Calculated properties

* Y2CrFe (space group R3m): r2SCAN meta-GGA Neel temperature 667 K, mean field temperature 2250 K, magnon bandwidth 601 meV, fastest magnon speed 28 km/s
* C18H12Br2MnN6 (space group P-1): r2SCAN+rVV10 Neel temperature 0.17 K
* AlMnZr2 (space group P4/mmm): r2SCAN meta-GGA Neel temperature 852 K, mean field temperature 1040 K, Curie Weiss temperature 793 K, magnon bandwidth 235 meV, fastest magnon speed 32 km/s
* CrWSc (space group Imma): r2SCAN meta-GGA Neel temperature 359 K, mean field temperature 815 K, Curie Weiss temperature -709 K, magnon bandwidth 237 meV, fastest magnon speed 76 km/s
* Sc4CoNi2Zn (space group R-3m): r2SCAN meta-GGA Neel temperature 271 K, mean field temperature 312 K, Curie Weiss temperature 84 K, magnon bandwidth 214 meV, fastest magnon speed 62 km/s
* V2CSe2 (space group R-3m): r2SCAN meta-GGA (remark: The state that began with all its spins parallel has lost its moments, and lies 0.8 meV per spin above this order in r2SCAN+rVV10, which is far less than parallel spins do in the model. So its spins don't follow the model, and none of these values can be relied on) Neel temperature 36 K, mean field temperature 58 K, Curie Weiss temperature -85 K, magnon bandwidth 161 meV, fastest magnon speed 100 km/s
* Ga2Ni2Ca (space group I4/mmm): r2SCAN meta-GGA Neel temperature 65 K, mean field temperature 79 K, Curie Weiss temperature 74 K
* Ca2FeIr3Si4 (space group P-4m2): r2SCAN meta-GGA Neel temperature 177 K, mean field temperature 259 K, Curie Weiss temperature -206 K, magnon bandwidth 161 meV, fastest magnon speed 54 km/s
* Al5Fe (space group Pmma): r2SCAN meta-GGA Neel temperature 162 K, Curie Weiss temperature 15 K, slowest magnon speed 46 km/s
* La2CoSi (space group Amm2): r2SCAN meta-GGA Neel temperature 110 K, mean field temperature 202 K, magnon bandwidth 339 meV, fastest magnon speed 83 km/s
* Fe2Tl3S4 (space group Pnma): r2SCAN meta-GGA Neel temperature 137 K, magnon bandwidth 125 meV [experiment: Néel temperature = 90 K (orthorhombic, Moessbauer spectroscopy)]
* Mn2EuO3 (space group P-3m1): r2SCAN+U Neel temperature 155 K, mean field temperature 207 K, Curie Weiss temperature -92 K, magnon bandwidth 23 meV, fastest magnon speed 4.1 km/s